When Ti5V2C3 (R-3m) is calculated with r2SCAN+D3(BJ)-ATM, the density of states within about 0.4 eV of the Fermi energy is 0.786 states/eV per atom.